Calculated properties

r2SCAN gives ZrTi2N3 (C2/m, #12) an energy of formation of -1.93 eV/atom. HSE06 predicts that Bi_Mg (site 1 of 2) in Mg3Pb5S8 (Amm2, #38) (1 out of 6) has a computed widest gap near the Fermi level of 1.364 eV and a computed gap between filled and empty levels of 0.000 eV. SevenNet-0 (machine-learned potential) gives Pb_Ir in A15 Nb3Ir (1 out of 8) a substitution energy of 2.43 eV. HSE06 gives In substituting for Cd (site 2 of 2) in Cd3ZnSe4 (Amm2) (1 in 12) a computed widest gap near the Fermi level of 1.324 eV and a computed gap between filled and empty levels of 0.000 eV. LDA predicts that Ge substituting for N (site 3 of 5) in Y2Sc3In3N8 (C2/m) (1 in 16) (remark: doubtful: the moment doesn't fit the electron count, so bands are partly filled on this k-mesh) has a net spin moment of the cell of 0.620 μB and a largest spin moment on one atom of 0.313 μB. r2SCAN gives AlAsS4 (I-4) a volume of 24.2 Å³/atom. PBEsol predicts that Ga substituting for Hg (site 1 of 3) in MgCd3Hg3S7 (P1) (1 in 6) has a computed widest gap near the Fermi level of 0.556 eV and a computed gap between filled and empty levels of 0.000 eV. HSE06 predicts that neutral Va_Rh in Rh3Sn7 (Im-3m, #229) (40-atom simulation cell, Sn-rich chemical potentials) (remark: doubtful: it includes the strain energy of another functional's geometry) has a defect formation energy of 1.45 eV. r2SCAN gives Sb substituting for Sn (5-fold site) in LaNiAuSn2 (Cmme) (1 in 12) a lattice constant a of 6.466 Å, a lattice constant b of 6.492 Å, a lattice constant c of 10.47 Å, a mean distance from the doped site to its 5 nearest neighbours of 2.761 Å and a change in volume per atom of 0.073 %. MS-PBEl predicts that the (100) facet of YFe4As2 (P42/mnm, #136) (3.6 Å thick film) has a work function of 4.26 eV. r2SCAN+SOC gives a neutral W-on-Ta antisite in TaW2Mo (Immm) (36-atom cell) a density of states within about 0.4 eV of the Fermi level of 0.392 states/eV per atom. LDA predicts that SnCdSTe (Pmmn, #59) has a computed band gap of 0.00 eV. HSE06 gives the (10-10) surface of Ba2Pt3Zn6 (P-62m) (13.5 Å film) (remark: doubtful: it includes the strain energy of another functional's geometry) a surface energy of 0.67 J/m2. mBEEF gives Ba_Ca in cubic antiperovskite Ca3GeO (Pm-3m, #221) (1 out of 21) (remark: doubtful: it includes the strain energy of another functional's geometry) a substitution energy of 0.84 eV. HISS gives the (11-20) facet of PtPd2Te6 (R-3, #148) (10.5 Å thick film) a density of states within about 0.2 eV of the Fermi level of 0.226 states/eV per atom. OFR2 gives Se_Al in cubic AlP (1 out of 27) (remark: doubtful) a net spin moment of the cell of 0.250 μB and a largest spin moment on one atom of 0.041 μB. r2SCAN+SOC predicts that the (101) facet of Ir4Cu (I4/m, #87) (6.4 Å thick film) (remark: doubtful: it includes the strain energy of another functional's geometry) has a surface energy of 2.96 J/m2. PBEsol predicts that Ru_Fe in MnFe2Co2Ni7 (P4/mmm, #123) (1 out of 8) has a lattice constant a of 3.479 Å, a lattice constant c of 10.63 Å, a mean distance from the doped site to its 12 nearest neighbours of 2.491 Å and a change in volume per atom of 0.561 %. PBEsol predicts that the (110) surface of RuCo2Ni2Al5 (P4mm) (8.2 Å film) has a density of states within about 0.2 eV of the Fermi level of 0.519 states/eV per atom and a largest spin moment on one atom of 0.272 μB. MACE-MPA-0 (machine-learned potential) predicts that the (110) facet of MgSc5Ni4 (P4/mmm, #123) (8.9 Å thick film) has a surface energy of 1.05 J/m2. PBEsol predicts that the (001) surface of CrIr4 (I4/m) (7.5 Å film) has a work function of 5.38 eV. HSE06 gives the (100) facet of FeCoPt2 (I4/mmm, #139) (3.8 Å thick film) a density of states within about 0.2 eV of the Fermi level of 0.310 states/eV per atom and a spin polarisation near the Fermi level of -33.17 %. r2SCAN gives neutral Va_Cu (site 1 of 2) in Y2Cu3Si (Fmmm, #69) (36-atom supercell, elemental reference states) a defect formation energy of 1.02 eV. r2SCAN predicts that the (110) facet of Au3Ag7 (C2/m, #12) (7.8 Å thick film) has a computed band gap of 0.00 eV.